Task: estimate the r²SCAN-D4/SMD//B3LYP-D4 result for the aqueous HF + Mo(O)2(OH)(NHMo(O)2(OH)) reaction that gives Mo(O)2(OH)(NH2) + Mo(O)2F(OH) (undissociated molecules at 1 mol/L in pure water, no explicit solvent) (remark: checked against only a few measurements; the continuum hydrates HF too weakly).
Answer: Gibbs energy of reaction at 25 °C -86.3 kJ/mol

Q: What does r2SCAN give for a Ga atom (bonded to 4 O; 3.88 Å from the defect) at an O vacancy (charge +2; the missing O was bonded to 3 Ga; nearest metals Ga at 2.0 Å, Ga at 2.1 Å, Ga at 2.7 Å, Ga at 2.7 Å and Zn at 3.2 Å) in amorphous oxide of Ga and Zn in the atomic ratio 5:1 (remark: not checked against measurements; a learned potential made the glass; without the cell's charged background, about 0.2 eV higher per unit of positive charge; with the core hole its sign may differ)?
A: The initial-state Ga 1s binding-energy shift (relative to its element's mean in the defect-free film) is 0.32 eV and the initial-state Ga 1s binding-energy shift (relative to the same atom without the defect) is 0.10 eV.

Task: estimate the ωB97M-V/C-PCM//B3LYP-D4 result for the aqueous cleavage of the Si-N bond of Si(OSiH3)(NH2)2-NHSiH3 (a cluster model of silicon oxynitride) by H3PO4 with H3O⁺ (3 further explicit waters, etchant at 1 mol/L, its parts already together, associative path) (remark: this method missed its lab check; probably overstates the barrier, as another protonated group would leave first; ωB97M-V's Si-N barriers are far below those from measured etch rates).
Answer: Gibbs energy barrier at 25 °C (largest rise from the reactants or any minimum reached first) 46.7 kJ/mol and log10 of the Eyring rate per bond in s⁻¹ (25 °C, 1 mol/L of preassociated etchant) 4.6

Q: What does r2SCAN give for interstitial H in amorphous In-Sn-O with an In/Sn atomic ratio of 1/1 (remark: a learned potential made the glass; not checked against measurements; the RPA puts such levels lower in energy; some of its traps are shallow in r2SCAN, and may ionise in a larger cell)?
A: The standard deviation over sites of the transition level (+1/-1) is 0.21 eV and the standard deviation over sites of the transition level (+1/-1, after any downhill hop at each charge) is 0.21 eV.

Q: What does r²SCAN+rVV10 give for one Ca atom on free-standing monolayer 1T-HfS2 with one S vacancy in the upper face (where it lands from below)?
A: The Bader charge of Ca is 1.52 e, the Hirshfeld moment of Ca is 0.04 μB, the net spin moment is 2 μB and the shortest Ca-S distance is 2.60 Å.

Q: What does RPBE give for Al substituting for Co at the coincidence interface of B20 CoSi(001) with Ti-terminated TiN(111) (one solute atom per 1.15 nm², matched at 6:15 surface cells, rotated by 0°, TiN strained by 1.5% and -2.4%) (remark: not checked against measurements; an idealized interface, with no sites tried inside the TiN; the interface was relaxed in a higher electronic state)?
A: The segregation energy from a substitutional site in bulk CoSi (negative if bound) (most stable site) is -1.24 eV.

Q: What does harmonic transition-state theory on rev-vdW-DF2 give for CH3CCHC(CH3)O(a) → CH3C(O)CHCCH2(a) + H(a) on RuAl(110)-Al/Ru (remark: this method missed its lab check on barriers)?
A: The log10 of the forward rate constant in s⁻¹ (200 °C) is 10.9, the log10 of the forward rate constant in s⁻¹ (300 °C) is 11.3, the log10 of the forward rate constant in s⁻¹ (400 °C) is 11.5 and the log10 of the backward rate constant in s⁻¹ (300 °C, per site at unit coverages) is 7.5.

Task: estimate the r²SCAN+rVV10 result for the ligand transfer F* + Hhfac → hfac* + HF, which hands hfac to a top Zr atom (originally bonded to 6 F) on ZrF4 (amorphous) (1.39 nm² cell) (remark: one site of one small amorphous model; other bonds change too).
Answer: length of the new O-Zr bond in the product 2.13 Å

Task: estimate the HISS result for As on C's site next to a vacancy of C in C (Fd-3m) (net spin 2 μB at charge +1 and 1 μB at charge 0) (remark: such values missed their lab check).
Answer: relaxation energy (charge +1, from the geometry of charge 0) 0.12 eV, Huang Rhys factor (charge +1, from the geometry of charge 0) 3.9, effective phonon energy (charge +1, along the +1/0 configuration coordinate) 30 meV, relaxation energy (charge 0, from the geometry of charge +1) 0.23 eV, Huang Rhys factor (charge 0, from the geometry of charge +1) 5.7 and effective phonon energy (charge 0, along the +1/0 configuration coordinate) 40 meV

Task: estimate the r2SCAN result for a Ga atom (neighbours O at 1.84, 1.89, 1.94, 2.04 and 2.04 Å; nearest metal Zn at 2.83 Å; 4.02 Å from the defect) at an O vacancy with one H 2.0 Å away (charge 0; as H on metal; the missing O was bonded to 2 Ga and 1 Zn; the metals nearest to the vacant site are Ga at 1.6 Å, Zn at 2.1 Å, Ga at 2.3 Å, Ga at 3.1 Å and Zn at 3.1 Å) in amorphous In-Ga-Zn oxide (In:Ga:Zn = 1:2:1) (remark: not checked against measurements; a learned potential made the glass; this method's Ga and In couplings were 30 to 70% too small in two measured radicals; the isotropic part lacks core polarization; this form is never the stable one in HSE06).
Answer: isotropic ⁶⁹Ga hyperfine coupling 27.1 MHz, principal ⁶⁹Ga hyperfine value (smallest in size) 24.9 MHz, principal ⁶⁹Ga hyperfine value (middle in size) 25.5 MHz and principal ⁶⁹Ga hyperfine value (largest in size) 31.0 MHz

Q: What does LAK with a full core hole on r²SCAN geometries give for an O atom (neighbours Ga at 1.81 Å (which has 4 O), Zn at 1.95 Å (4 O), In at 2.05 Å (5 O)) in amorphous oxide with a metal composition of In:Ga:Zn = 1:1:2 (defect-free, quenched sample 6, 1 eV broadening, energy scale calibrated to ZnO's measured peak) (remark: such values missed their lab check; a learned potential made the glass)?
A: The onset of the O K-edge absorption (where the cross-section reaches 0.25 Mb) is 531.81 eV, the centroid of the O K-edge absorption (over 528 to 548 eV) is 538.93 eV, the peak energy of the O K-edge absorption (1st of 3 peaks) is 533.1 eV, the peak energy of the O K-edge absorption (2nd of 3 peaks) is 537.8 eV and the peak energy of the O K-edge absorption (3rd of 3 peaks) is 540.0 eV.

Task: estimate the ωB97X-D3(BJ) result for the gas-phase protolysis Mo(CH2CHCH2)4 + HCl → Mo(CH2CHCH2)3Cl + CH3CHCH2.
Answer: reaction entropy at 298 K and 1 bar 80.1 J/(mol K) and zero-point contribution to the reaction enthalpy 0.4 kJ/mol